DFT results

r2SCAN+rVV10 gives Cs₃H₆KRb₂ in C2/m a shortest K–H bond length of 2.88 Å, a shortest Rb–H bond length of 2.96 Å and a shortest Cs–H bond length of 3.09 Å. r2SCAN predicts that Ag₅Br₂PS₄ in Amm2 has a shortest P–S bond length of 2.07 Å, a shortest Ag–S bond length of 2.50 Å and a shortest Ag–Br bond length of 2.71 Å.